{"compound": "silicon carbide (SiC)", "space_group": "P63/mmc", "method": "DFT-PBE", "remark": "doubtful: it includes the strain energy of another functional's geometry", "structural energy difference relative to the R3m form [meV per atom]": 791.0}